Calculated properties

| Formula | Case | Method | Remark | Result |
|---|---|---|---|---|
| amorphous InGaZnO_x (In/Ga/Zn molar ratio 2/1/1) | Ga atom (neighbours O at 1.83, 1.87, 1.88 and 1.92 Å; nearest metal Ga at 2.73 Å; 2.25 Å from the defect) at an O vacancy (charge +2; the missing O was bonded to 2 Ga and 1 Zn; nearest metals Zn at 2.0 Å, Ga at 2.2 Å, Ga at 2.3 Å, Ga at 2.5 Å and Ga at 3.3 Å) | HSE06 ΔSCF on r²SCAN geometries | not checked against measurements; a learned potential made the glass; without the cell's charged background, about 0.2 eV higher per unit of positive charge | core-level Ga 2p binding-energy shift (relative to its element's mean in the defect-free film) 0.98 eV |
| a-Si<sub>3</sub>N<sub>4</sub> with an areal density of 4.3 per nm² for NH<sub>2</sub> and 4.3 per nm² for NH | reaction [C2H3O2]* + Hf(NMe2)4 → NMe2* + [C2H3O2]Hf(NMe2)3 (Hf(NMe2)4 = tetrakis(dimethylamido)hafnium) at a full inhibitor layer of acetic acid (bound by AcOH + NH2* → C2H3O2* + NH3; 4.3 per nm²), 1.16 nm² cell, gas at 10 Pa | transition-state theory on r²SCAN+rVV10 | not checked against measurements; an unconfirmed saddle; its edge-sharing tetrahedra may be unusually reactive; one patch of a glass that a learned potential made; the slab has a lower form; with estimated vibrations | log10 of the prefactor of the reaction from the adsorbed state in s⁻¹ (250 °C) 9.1; log10 of the rate constant of the reaction from the adsorbed state in s⁻¹ (250 °C) -7.0 |